Calculated properties

A complex of fluorine incorporated on the oxygen sublattice and yttrium incorporated on the hafnium sublattice in ferroelectric orthorhombic HfO₂ (net charge +1, electron spin 1/2, host O site with 3 bonds to Hf averaging 2.10 Å, symmetry close to C1) was studied in DD-PBE0 on HSE06 geometries (remark: the electron may be partly the host's own), where its total spin-up minus spin-down population of the F atoms equals 0.00 electrons, its total spin-up minus spin-down population of the Hf atoms equals -0.03 electrons, its total spin-up minus spin-down population of the O atoms equals 1.04 electrons and its total spin-up minus spin-down population of the Y atoms equals 0.00 electrons.